Computed values

Compound	Case	Functional	Remark	Segregation energy relative to a substitutional site in bulk Mo (negative = favorable segregation) [eV]
P at the Σ5 (210)[001] symmetric tilt grain boundary in bcc Mo	substituting on the most open Mo site, one solute atom per 0.89 nm²	r2SCAN	this method missed its lab check	-0.27